r²SCAN+rVV10 with HSE06 band edges run on PbSe(110) on a Si2CN4(100) substrate (remark: this method missed its lab check) finished: conduction offset (film less substrate) = -3.45 eV